LiPbPO₄ (space group Pna2₁, No. 33) by DFT-r2SCAN -> calculated lowest direct energy gap with spin–orbit effects 3.95 eV
Eu(SeO₃)Cl (space group Pnma, No. 62) by r2SCAN shifted to the HSE06 gap -> refractive index at 589 nm for light polarized along a 1.91, refractive index nb at 589 nm 1.91, refractive index along the c axis at 589 nm 2.05